Simulation summary

TPSS run on niobium cobalt phosphide (NbCoP) [P-62m, No. 189] finished: D(E) averaged from about 0.2 eV below to about 0.2 eV above EF = 0.766 states/eV per atom
DFT-PBEsol run on strontium manganese copper phosphide (SrMnCuP2) [I-4m2, No. 119] (remark: not the ground state) finished: D(E) averaged from about 0.2 eV below to about 0.2 eV above EF = 0.703 states/eV per atom, spin polarization near EF = -31.00 %, VRH shear modulus G = 38.67 GPa, polycrystalline Young's modulus (Hill) = 96.25 GPa, C11 = 137.4 GPa, C12 = 33.31 GPa
DFT-r2SCAN run on intermetallic AgYPd2 [P4/mmm, No. 123] finished: D(E) averaged from about 0.2 eV below to about 0.2 eV above EF = 0.328 states/eV per atom, average vF = 5.546 10⁵ m/s, direction-averaged Drude plasma frequency = 4.496 eV, free-carrier plasma energy in the ab plane = 4.648 eV, unscreened plasma frequency along c = 4.177 eV, ⟨ρλ⟩ (orientational average) = 17.18 10⁻¹⁶ Ω m²
DFT-r2SCAN run on rock-salt InAs [Fm-3m], -1.5% uniaxial strain along [110] finished: D(E) averaged from about 0.2 eV below to about 0.2 eV above EF = 0.532 states/eV per atom, average vF = 7.945 10⁵ m/s, elastic strain energy = 1.460 meV per atom, uniaxial tensile stress (negative in compression) = -1.387 GPa